Q: What does PBEsol give for cubic Ti6Al2C [Fm-3m]?
A: The mean atomic volume is 15 Å^3/atom.

Q: What does vdW-DF-cx give for Sc4AsSe4 [I4/m]?
A: The mean atomic volume is 22 Å^3/atom.

Q: What does r²SCAN give for monoclinic TaNb2W3 [P2/m]?
A: The mean atomic volume is 17 Å^3/atom.

Q: What does MACE-MPA-0 (machine-learned potential) give for monoclinic CoPtCu5 [Cm]?
A: The mean atomic volume is 13 Å^3/atom.

Task: estimate the PBEsol result for Cd2Zn3Se2Te3 [Cm].
Answer: mean atomic volume 28 Å^3/atom

Q: What does r²SCAN give for rhombohedral Mg3Zr2 [R-3m]?
A: The mean atomic volume is 23 Å^3/atom.

Q: What does PBEsol give for monoclinic Ca2IrRhSi2 [P2_1/m]?
A: The mean atomic volume is 19 Å^3/atom.

Q: What does r²SCAN give for orthorhombic Pt2Cu [Cmcm]?
A: The mean atomic volume is 14 Å^3/atom.